PET-MAD-S 1.6 (machine-learned potential) predicts that CaOsO3 (#140) (+2.25% [110] uniaxial strain) has a volume of 11.8 Å³ per atom.
PBE gives YScAlN3 (#6) a hole mass (harmonic mean over directions) of 0.756 m_e.